rev-vdW-DF2 run on acac ligand loss from Al(acac)* to give Al* + acac* on Mo(110), acac: acetylacetonate (remark: this method missed its lab check; DFT didn't follow the whole path) finished: activation barrier relative to the adsorbed reactant = 0.69 eV
rev-vdW-DF2 run on Mo(NH)(PF3)(ad) → MoN(PF3)(ad) + H(ad) on β-Mo2N(001) (Mo/N-terminated) (remark: this method missed its lab check; the barrier may be far too high, as the path may not begin at the reactant's lowest pose) finished: activation barrier relative to the adsorbed reactant = 1.40 eV
RPBE//rev-vdW-DF2 run on surface reaction CH3OH_ads → CH3O_ads + H_ads on Rh(111) with 6.0 × 10¹⁴ cm⁻² of preadsorbed CO, supercell area of 1.01 nm² finished: activation barrier relative to the adsorbed reactant = 1.19 eV, reverse activation energy relative to the separately adsorbed products = 1.01 eV, transition-state energy relative to that on the clean surface, both referenced to the gas phase = 0.04 eV
optB88-vdW//rev-vdW-DF2 run on I-elimination step SiI2OCH(CH2N(CH3)2)(CH3)(ad) → SiIOCH(CH2N(CH3)2)(CH3)(ad) + I(ad) on the Ni/Si termination of NiSi(111) (remark: the same calculation in rev-vdW-DF2 missed its lab check) finished: activation barrier relative to the adsorbed reactant = 0.10 eV
r²SCAN+rVV10//rev-vdW-DF2 run on decomposition of surface-bound BCl2 to surface-bound BCl and chlorine adatom on Ni(111) (remark: the same calculation in rev-vdW-DF2 missed its lab check) finished: activation barrier relative to the adsorbed reactant = 0.15 eV
optB88-vdW//rev-vdW-DF2 run on dissociation of adsorbed Ti(CH3)2 into adsorbed Ti(CH2)(CH3) and adsorbed H on the Si-terminated (021) surface of C49-TiSi2 (indexed with a < c < b) (remark: the same calculation in rev-vdW-DF2 missed its lab check; a bond is so stretched that an adsorbate may be little more than its pieces; the barrier may be far too high, as the path may not begin at the reactant's lowest pose) finished: activation barrier relative to the adsorbed reactant = 0.73 eV
optB88-vdW//rev-vdW-DF2 run on CH3CNCH3* → CH3NCCH2* + H* on Ru/Si-terminated RuSi(110) with the CsCl structure (remark: the same calculation in rev-vdW-DF2 missed its lab check) finished: activation barrier relative to the adsorbed reactant = 1.00 eV
optB88-vdW//rev-vdW-DF2 run on SiH3SiHSiH3* → SiH3SiH* + SiH3* on Si-terminated NbSi2(10-12) (remark: the same calculation in rev-vdW-DF2 missed its lab check) finished: activation barrier relative to the adsorbed reactant = 0.15 eV
rev-vdW-DF2 run on decomposition of surface-bound CH3C(C)C(CH3)CO to surface-bound CH2C(C)C(CH3)CO and hydrogen adatom on Ru(10-15) (remark: this method missed its lab check) finished: activation barrier relative to the adsorbed reactant = 0.11 eV
r²SCAN+rVV10//rev-vdW-DF2 run on HCN* → CH* + N* on Al/Rh-terminated RhAl(110) (remark: the same calculation in rev-vdW-DF2 missed its lab check) finished: activation barrier relative to the adsorbed reactant = 1.95 eV, Ea,app (from the gas-phase reactant) = 0.39 eV
rev-vdW-DF2 run on the reaction TiHNF* → TiHF* + N* on N/Ti-terminated TiN(100) (remark: this method missed its lab check) finished: activation barrier relative to the adsorbed reactant = 2.94 eV
r²SCAN+rVV10//rev-vdW-DF2 run on loss of one H atom from adsorbed CH2CC to the surface, forming CHCC* and H*, on Si-terminated CoSi2(111) (remark: the same calculation in rev-vdW-DF2 missed its lab check) finished: activation barrier relative to the adsorbed reactant = 1.09 eV